Computed values

Li$_{2}$BaCaSbAs [C2/m, #12] by SCAN+rVV10 (remark: doubtful: it includes the strain energy of another functional's geometry) -> energy of mixing ΔE$_{mix}$ (reference states: Li$_{2}$BaCaAs$_{2}$ and Li$_{2}$BaCaSb$_{2}$, both in space group P$\bar{3}$m1) 15.63 meV atom⁻¹